aluminium nitride, scandium-vacancy pair (Sc(Al)–V(Al)), charge -1, spin 1, about Cs symmetry, nucleus: N with 4 Al at 1.89 to 1.90 Å, 2.91 Å from the atom with the most spin, mean of 2 alike
functional: r2SCAN on HSE06 geometries
CQ(¹⁴N): -0.05 MHz
Voronoi spin population of the atom: 0.033 electrons